Calculated properties

reaction Ru(CH2CHCHCH2)(PhEt)* → Ru(CH2CHCHCH2)* + PhEt* on Ru(10-15) precovered with 5.9 O per nm², 1.69 nm² cell, PhEt: ethylbenzene; RPBE//rev-vdW-DF2 (remark: the layer rearranges into a higher form than its reference, and a lower one may exist; the search may have missed a lower arrangement of the layer; a lower path, on which other bonds change too, may exist; only an estimate, as no saddle converged); activation energy from the adsorbed reactant 0.76 eV; ETS relative to the gas-phase reactant 0.72 eV
elementary step AlHCl2* → AlCl2* + H* on D0₂₃-type ZrAl3(110) with Al termination; r²SCAN+rVV10//rev-vdW-DF2 (remark: the same calculation in rev-vdW-DF2 missed its lab check); activation energy from the adsorbed reactant 0.37 eV; ETS relative to the gas-phase reactant -1.97 eV
the reaction SiCl4* → SiCl3* + Cl* on Si-terminated NbSi2(10-12) precovered with 3.9 CH3O per nm², 1.53 nm² cell; optB88-vdW//rev-vdW-DF2 (remark: the same calculation in rev-vdW-DF2 missed its lab check on clean surfaces' barriers); activation energy from the adsorbed reactant 0.41 eV; ETS relative to the gas-phase reactant -0.14 eV; change in transition-state energy from the clean surface, with both energies relative to the gas -0.12 eV
reaction Cu(hfac)* → Cu* + hfac* on Al/Cu-terminated θ-CuAl2(101), hfac: hexafluoroacetylacetonate; RPBE//rev-vdW-DF2 (remark: the saddle has no imaginary mode on a rigid slab; the surface itself rearranges; the barrier may be far too high, as the path may not begin at the reactant's lowest pose; the top lies below the separated reactants or products); activation energy from the adsorbed reactant -0.13 eV
elementary step CH3OH* → CH2OH* + H* on N(CH3)2-covered Mo(110) with 4.5 preadsorbed N(CH3)2 per nm², 1.12 nm² cell; RPBE//rev-vdW-DF2 (remark: the layer rearranges into a higher form than its reference, and a lower one may exist; the reactant is unbound in this method, so this means little); activation energy from the adsorbed reactant 1.06 eV
the reaction Al(CH3)F* → AlF* + CH3* on Al-terminated NiAl(100); optB88-vdW//rev-vdW-DF2 (remark: the same calculation in rev-vdW-DF2 missed its lab check); activation energy from the adsorbed reactant 0.53 eV
reaction Rh(CH2CHCHCH2)(Cp)* → Rh(CH2CHCCH2)(Cp)* + H* on Rh(211) precovered with 1.7 (Cp) per nm², 1.78 nm² cell; optB88-vdW//rev-vdW-DF2 (remark: the same calculation in rev-vdW-DF2 missed its lab check on clean surfaces' barriers; the layer rearranges into a higher form than its reference, and a lower one may exist; the search may have missed a lower arrangement of the layer); activation energy from the adsorbed reactant 0.81 eV; ETS relative to the gas-phase reactant -1.91 eV
scission of chemisorbed Ti(CH3) into adsorbed Ti and adsorbed CH3 on Si/Ti-terminated Ti5Si3(0001); optB88-vdW//rev-vdW-DF2 (remark: the same calculation in rev-vdW-DF2 missed its lab check; the program warned about an electronic state); activation energy from the adsorbed reactant 0.66 eV
the reaction SiH2I2* → SiHI2* + H* on Si-terminated C54-TiSi2(111) precovered with 3.9 (Cp) per nm², 1.82 nm² cell; optB88-vdW//rev-vdW-DF2 (remark: the same calculation in rev-vdW-DF2 missed its lab check on clean surfaces' barriers; an adsorbed state may be short-lived; it may split as it lands; the layer has a lower arrangement that the search missed; the layer rearranges into a higher form than its reference, and a lower one may exist; only an estimate, as no saddle converged); activation energy from the adsorbed reactant 1.37 eV
SiFCH3* → CH3* + SiF* on Pt(111); r²SCAN+rVV10//rev-vdW-DF2 (remark: the same calculation in rev-vdW-DF2 missed its lab check); activation energy from the adsorbed reactant 0.45 eV
reaction SiH3N(CH3)2* → N(CH3)2* + SiH3* on Si-terminated TaSi2(10-12) precovered with 3.9 N(CH3)2 per nm², 1.53 nm² cell; optB88-vdW//rev-vdW-DF2 (remark: the same calculation in rev-vdW-DF2 missed its lab check on clean surfaces' barriers; an adsorbed state may be short-lived; it may split as it lands; the barrier may be far too high, as the path may not begin at the reactant's lowest pose; the layer rearranges into a higher form than its reference, and a lower one may exist; a lower path, on which other bonds change too, may exist); activation energy from the adsorbed reactant 1.32 eV
CH3CHO(ads) → CH3CO(ads) + H(ads) on RuAl(110) with mixed Al/Ru termination; r²SCAN+rVV10//rev-vdW-DF2 (remark: the same calculation in rev-vdW-DF2 missed its lab check; the slab's lower magnetic state isn't used); activation energy from the adsorbed reactant 0.00 eV; ETS relative to the gas-phase reactant -1.81 eV
reaction Hf(MeCp)2(CH3)* → Hf(MeCp)2* + CH3* on Si-terminated HfSi(210) (axes b < c < a); r²SCAN+rVV10//rev-vdW-DF2 (remark: the same calculation in rev-vdW-DF2 missed its lab check); activation energy from the adsorbed reactant 1.10 eV
SiF2N(CH3)2* dissociating to N(CH3)2* + SiF2* on Mo/Si-terminated tetragonal MoSi2 (110); optB88-vdW//rev-vdW-DF2 (remark: the same calculation in rev-vdW-DF2 missed its lab check); activation energy from the adsorbed reactant 0.95 eV
the reaction Ir(cod)(Cp)* → Ir(cod)* + (Cp)* on Ir(211) precovered with 7.7 NH per nm², 1.82 nm² cell, cod: 1,5-cyclooctadiene; r²SCAN+rVV10//rev-vdW-DF2 (remark: the same calculation in rev-vdW-DF2 missed its lab check on clean surfaces' barriers; an adsorbate's ring lies on the surface, and has nearly left its metal; a lower path may have been missed; DFT didn't follow the whole path); activation energy from the adsorbed reactant 2.26 eV
reaction Al(acac)Cl* → AlCl* + acac* on Al/Cu-terminated η2-CuAl(001) (axes b < c < a), acac: acetylacetonate; rev-vdW-DF2 (remark: this method missed its lab check); activation energy from the adsorbed reactant 1.73 eV
surface reaction SiH3Cl* → SiH2Cl* + H* on silicon-terminated CoSi2(111) precovered with 3.4 acac/nm², 1.49 nm² cell, acac: acetylacetonate; r²SCAN+rVV10//rev-vdW-DF2 (remark: the same calculation in rev-vdW-DF2 missed its lab check on clean surfaces' barriers; the layer has a lower arrangement that the search missed; a lower path, on which other bonds change too, may exist; a lower path may have been missed; DFT didn't follow the whole path); activation energy from the adsorbed reactant 1.07 eV; ETS relative to the gas-phase reactant 0.82 eV
reaction TaH(NH2)Cp2* → Ta(NH2)Cp2* + H* on N-terminated ε-TaN(10-11); optB88-vdW//rev-vdW-DF2 (remark: the same calculation in rev-vdW-DF2 missed its lab check; an adsorbate's ring lies on the surface, and has nearly left its metal); activation energy from the adsorbed reactant 0.71 eV
reaction AlH2(Me-amd)* → AlH(Me-amd)* + H* on Co(0001), Me-amd: N,N'-dimethylacetamidinate; r²SCAN+rVV10//rev-vdW-DF2 (remark: the same calculation in rev-vdW-DF2 missed its lab check; the barrier may be too low, as DFT didn't follow the whole path; the top lies below the separated reactants or products); activation energy from the adsorbed reactant -0.02 eV; ETS relative to the gas-phase reactant -2.49 eV
reaction SiH3CH3* → CH3* + SiH3* on Ni/Si-terminated NiSi(111) precovered with 1.3 iPr-amd per nm², 1.54 nm² cell, iPr-amd: N,N'-diisopropylacetamidinate; r²SCAN+rVV10//rev-vdW-DF2 (remark: the same calculation in rev-vdW-DF2 missed its lab check on clean surfaces' barriers; an adsorbed state may be short-lived; only an estimate, as no saddle converged); activation energy from the adsorbed reactant 1.08 eV
Hf(HCl)NCl* → HfNCl* + HCl* on Hf/N-terminated HfN(100); r²SCAN+rVV10//rev-vdW-DF2 (remark: the same calculation in rev-vdW-DF2 missed its lab check; freeing the products takes more than this barrier; a reactant or product has no intact minimum); activation energy from the adsorbed reactant 0.32 eV
the reaction AlHF2* → AlF2* + H* on Al-terminated Ni2Al3(10-11); optB88-vdW//rev-vdW-DF2 (remark: the same calculation in rev-vdW-DF2 missed its lab check); activation energy from the adsorbed reactant 0.51 eV; ETS relative to the gas-phase reactant -1.92 eV
SiH2I2* → SiHI2* + H* on Co-precovered Co/Si-terminated CoSi(100) (20.5 Co/nm²), 1.17 nm² cell; rev-vdW-DF2 (remark: this method missed its lab check on clean surfaces' barriers; an adsorbed state may be short-lived; it may split as it lands; the saddle is mainly another motion than the bond's breaking; further bonds break past the saddle); activation energy from the adsorbed reactant 0.07 eV
elementary step SiHCl3* → SiCl3* + H* on NiSi2(111) (Si termination) with PF3 pre-adsorbed at 1.7 per nm², 1.15 nm² cell; RPBE//rev-vdW-DF2 (remark: the reactant is unbound in this method, so this means little); activation energy from the adsorbed reactant 0.58 eV
SiHCl3* dissociation to SiCl3* + H* on the Ru/Si termination of CsCl-type RuSi(110), Cl-precovered at 7.2 nm⁻², 0.97 nm² cell; RPBE//rev-vdW-DF2 (remark: the layer rearranges into a higher form than its reference, and a lower one may exist; a lower path may have been missed; DFT didn't follow the whole path; the reactant is unbound in this method, so this means little); activation energy from the adsorbed reactant 2.12 eV
SiH3N(CH3)2* ⟶ SiH2N(CH3)2* + H* on a 7.6 nm⁻² Si-precovered, Si-terminated IrSi(011) surface (b < a < c), 1.57 nm² cell; RPBE//rev-vdW-DF2; activation energy from the adsorbed reactant 0.24 eV; ETS relative to the gas-phase reactant 0.30 eV
elementary step Si3H8* → SiH3SiHSiH3* + H* on Mo3Si(110) (Si termination) with N(CH3)2 pre-adsorbed at 3.7 per nm², 1.35 nm² cell; rev-vdW-DF2 (remark: this method missed its lab check on clean surfaces' barriers; the layer rearranges into a higher form than its reference, and a lower one may exist; an adsorbate has partly split; the search may have missed a lower arrangement of the layer); activation energy from the adsorbed reactant 0.10 eV; reverse activation barrier from the separately adsorbed products 0.60 eV
reaction Mo((CH3)3CN)(N(CH3)2)2* → Mo((CH3)3CN)(N(CH3)2)* + N(CH3)2* on Si-terminated Mo5Si3(110); rev-vdW-DF2 (remark: this method missed its lab check; the barrier may be too low, as DFT didn't follow the whole path); activation energy from the adsorbed reactant 0.06 eV